First-principles data

vdW-DF3-opt2 gives orthorhombic ordered Zn0.25Hg0.75Se in #38 an E_form of -0.20 eV per atom.
HSE06 predicts that tetragonal Ca1 Ge1 Mg1 in #129 has an E_form of -0.59 eV per atom.
LDA predicts that rhombohedral Cd2 Mg1 O6 Zn3 in #146 (remark: doubtful: it includes the strain energy of another functional's geometry) has an E_form of -1.73 eV per atom.
LDA predicts that rhombohedral As6 Ga5 In2 Sb1 in #160 (remark: doubtful: it includes the strain energy of another functional's geometry) has an E_form of -0.24 eV per atom.
WC gives rhombohedral Au1 Na3 S2 in #167 an E_form of -0.92 eV per atom.
PBEsol+D3(BJ) predicts that monoclinic ordered Cd0.5Hg0.5S in #8 (remark: doubtful: it includes the strain energy of another functional's geometry) has an E_form of -0.45 eV per atom.
r²SCAN gives monoclinic Ba1 C4 N4 Pb1 S4 in #5 an E_form of -0.30 eV per atom.
BLYP gives monoclinic ordered BaHf0.5Zr0.5P2 in #10 an E_form of -1.27 eV per atom.